{"compound": "orthorhombic strontium tantalum nickel arsenide (SrTaNiAs2)", "space_group": "F222", "method": "HSE06", "DOS near EF (about ±0.4 eV) [states/eV per atom]": 0.497, "isotropic shear modulus μ (Hill approximation) [GPa]": 27.71, "E_VRH [GPa]": 74.27, "stiffness matrix element C11 [GPa]": 132.3, "stiffness matrix element C12 [GPa]": 66.77, "stiffness matrix element C13 [GPa]": 51.57}
{"compound": "orthorhombic niobium ruthenium aluminum carbide (Nb8RuAl3C4)", "space_group": "Imm2", "method": "rSCAN", "DOS near EF (about ±0.4 eV) [states/eV per atom]": 0.390}
{"compound": "gold", "method": "r²SCAN+SOC", "remark": "doubtful", "DOS near EF (about ±0.4 eV) [states/eV per atom]": 0.357}
{"compound": "tetragonal Y-Ir-Au compound Y4Ir3Au", "space_group": "P4/mmm", "system": "substitutional tantalum on the yttrium site (13-fold site), x_Ta = 25%", "method": "WC", "DOS near EF (about ±0.4 eV) [states/eV per atom]": 0.643}
{"compound": "epsilon-titanium monoxide", "system": "substitutional ruthenium on the titanium site (6-fold site), substitution level 1/18", "method": "r²SCAN+rVV10", "DOS near EF (about ±0.4 eV) [states/eV per atom]": 0.225}
{"compound": "cubic Zr-Au-Sn compound Zr6AuSn", "space_group": "Pm-3", "system": "substitutional indium on the tin site, substitution level 1/4", "method": "vdW-DF-cx", "DOS near EF (about ±0.4 eV) [states/eV per atom]": 0.894}
{"compound": "trigonal zirconium silicide (Zr10Si7)", "space_group": "P-31m", "system": "substitutional hafnium on the zirconium site (site 1 of 3), substitution level 1/30", "method": "r2SCAN", "DOS near EF (about ±0.4 eV) [states/eV per atom]": 0.564}
{"compound": "Nb4ZnC2As", "space_group": "Amm2", "method": "vdW-DF3-opt1", "DOS near EF (about ±0.4 eV) [states/eV per atom]": 0.363}
{"compound": "rhombohedral As3Se2", "space_group": "R-3m", "method": "rMS-RPBEl", "DOS near EF (about ±0.4 eV) [states/eV per atom]": 0.412}
{"compound": "hexagonal zirconium molybdenum sulfide (ZrMo3S8)", "space_group": "P-6m2", "system": "substitutional tungsten on the molybdenum site (site 2 of 2), substitution level 1/9", "method": "rev-vdW-DF2", "DOS near EF (about ±0.4 eV) [states/eV per atom]": 0.146}
{"compound": "Y9In3O2", "space_group": "P-3m1", "system": "neutral Y vacancy (14-fold site), 28-atom cell", "method": "PBEsol", "DOS near EF (about ±0.4 eV) [states/eV per atom]": 0.784}
{"compound": "cubic tantalum cobalt germanide (TaCoGe)", "space_group": "P-43m", "method": "HSE06", "remark": "doubtful: the average over energy may be far from the value at the Fermi level itself, and can even change the other way", "DOS near EF (about ±0.4 eV) [states/eV per atom]": 0.310}
{"compound": "VIr3", "space_group": "Pm-3m", "system": "Sb substituting for V, 1 in 8", "method": "r2SCAN", "DOS near EF (about ±0.4 eV) [states/eV per atom]": 0.561}
{"compound": "orthorhombic Rh-Pt-In compound RhPt5In2", "space_group": "Pbam", "system": "neutral antisite platinum on the rhodium sublattice, 32-atom simulation cell", "method": "r2SCAN", "DOS near EF (about ±0.4 eV) [states/eV per atom]": 0.719}
{"compound": "CrB-type niobium monoboride", "system": "substitutional magnesium on the niobium site, substitution level 1/14", "method": "r²SCAN+D3(BJ)+SOC", "DOS near EF (about ±0.4 eV) [states/eV per atom]": 0.248}
{"compound": "tetragonal Ta-Nb-Rh compound Ta5NbRh2", "space_group": "P-4m2", "system": "neutral antisite tantalum on the rhodium sublattice, 32-atom simulation cell", "method": "r²SCAN+SOC", "DOS near EF (about ±0.4 eV) [states/eV per atom]": 0.646}
{"compound": "monoclinic Rh-Pt-Cu compound RhPt2Cu8", "space_group": "C2/m", "system": "neutral carbon at an interstitial site, 33-atom simulation cell", "method": "r²SCAN+SOC", "DOS near EF (about ±0.4 eV) [states/eV per atom]": 0.452}
{"compound": "cubic Ir-Ni compound IrNi7", "space_group": "Fm-3m", "system": "substitutional ruthenium on the iridium site, substitution level 1/4", "method": "PBEsol", "DOS near EF (about ±0.4 eV) [states/eV per atom]": 1.587, "DOS spin polarization near EF [%]": -40.33, "maximum local spin moment [μB]": 0.824}
{"compound": "trigonal hafnium molybdenum nitride (HfMoN)", "space_group": "P3m1", "system": "neutral vacancy on the nitrogen sublattice, 27-atom simulation cell", "method": "SCAN+rVV10", "DOS near EF (about ±0.4 eV) [states/eV per atom]": 0.399}
{"compound": "Y5Zr3N8", "space_group": "R-3m", "system": "Bi substituting for Zr, 1 in 6", "method": "HSE06", "DOS near EF (about ±0.4 eV) [states/eV per atom]": 0.158}
{"compound": "WC-type ruthenium monoboride", "system": "substitutional silver on the ruthenium site, substitution level 1/18", "method": "PBEsol", "DOS near EF (about ±0.4 eV) [states/eV per atom]": 0.349}
{"compound": "hexagonal Mg-La-Ag compound MgLaAg2", "space_group": "P63/mmc", "system": "substitutional cadmium on the silver site, substitution level 1/16", "method": "mBEEF", "DOS near EF (about ±0.4 eV) [states/eV per atom]": 0.698}
{"compound": "D019 WIr3", "space_group": "P63/mmc", "method": "r2SCAN", "DOS near EF (about ±0.4 eV) [states/eV per atom]": 0.535}
{"compound": "orthorhombic La-Zn-Al compound LaZnAl", "space_group": "Pnma", "method": "vdW-DF3-opt1", "DOS near EF (about ±0.4 eV) [states/eV per atom]": 0.599}